According to r2SCAN+rVV10, the etch step (*Ge)(*GeH)Ge(OH)2 + HF(g) → (*Ge)GeF(OH)2 + *GeH2 (HF breaking the Ge-Ge chain bond; once the site has reacted with 1 H2O) on Ge(110) surface with each topmost Ge atom bonded to one H atom (A_cell = 1.36 nm²) has a bond length d_Ge–F in the product for the bond formed in the reaction of 1.80 Å and a bond length d_Ge–H in the product for the bond formed in the reaction of 1.52 Å.